Calculated properties

Task: estimate the GGA-PBEsol result for the Mo$_{Si}$ defect in sinoite (Si$_2$N$_2$O) (sublattice concentration 1/24).
Answer: M$_{tot}$ per cell 2 μ_B

Task: estimate the PBEsol+SOC result for a neutral Nb vacancy in Sr2Nb2O7 (C2/m) (33-atom cell) (remark: doubtful: the run may have ended in a false, metastable or unconverged electronic or spin state).
Answer: M$_{tot}$ per cell 1 μ_B, largest atomic spin magnetic moment 0.611 μ_B and magnitude of the largest atomic orbital magnetic moment 0.010 μ_B

Q: What does r²SCAN give for the neutral V$_{Rb}$ defect in CsRbLi$_4$Sb$_2$ (Pmm2) (supercell of 32 atoms) (remark: doubtful)?
A: The M$_{tot}$ per cell is 0.500 μ_B and the largest atomic spin magnetic moment is 0.046 μ_B.

Q: What does r²SCAN give for N substituting for O (site 3 of 5) in α-NiMoO4 (C2/m) (3.12% N)?
A: The M$_{tot}$ per cell is 15 μ_B and the largest atomic spin magnetic moment is 1.654 μ_B.